Formula  Space group  Case  Method  Calculated bandgap [eV]  experimental value
La₃Mg₄Y  P4/mmm  -  HSEsol  0.00  -
InScAl2N4  P3m1  -  GW (G₀W₀@HSE06)  3.05  -
Ce₂O₂Cl₅  Cmmm  -  HSE  0.00  -
Au₄Ag₃  Immm  -  HSEsol  0.00  -
magnesium bromide  Fm3̄m  -  r²SCAN  2.57  MgBr2 (P-3m1): band gap 8.2 eV
CsKTl₂Se₄  I422  I422 ordering, 33% unlike pairs  GGA-PBEsol  1.02  -
CsMgIrCl₆  P312  -  HSE  3.90  -
HfZrTi₆Mn₄  I4/mmm  under an applied pressure of 20 GPa  HSE  0.00  -
C₄HAs₅  P2₁/c  -  rVV10  0.50  -
Nb₂RuAg₃  P6₃/mmc  -  WC  0.00  -
Rb₂LiAuH₆  I4/mmm  uniaxially strained by +1% along [100]  GGA-PBEsol  2.23  -
Na₃AuTe₂  I4₁32  -  HSE  2.93  -
Nb₄SiC₂P  P6̄m2  -  GGA-PBEsol  0.00  -
C₂H₆N₁₀S₂  P1̄  biaxially strained by -1% in the (001) plane  LDA  2.24  -
AlB₃N₄  Amm2  -  TPSSh  5.69  -
Fe₅Co₄Pt  P4/mmm  uniaxially strained by +3.6% along [001]  GGA-PBEsol  0.00  -
PbMg₂S₃  P3m1  -  PBE0  2.90  -
Ba2SnP2  Immm  -  HSE  0.00  -
Pb₂NbO₄  I4/mmm  -  GGA-PBEsol  0.00  -
Ga₂Al₂As₃Sb  R3m  -  r²SCAN  0.32  -
Ti4VGe3  I4/mcm  -  N12  0.00  -
ZnHgSb  P6₃mc  -  rMS-RPBEl  0.00  -
TaNi₄Al₅  P4/mmm  (001)-plane biaxial strain: +1.5%, cell clamped out of plane  LAK  0.00  -
C₅Cl₃BrOS  P2₁/c  -  r2SCAN+D3(BJ)  2.96  -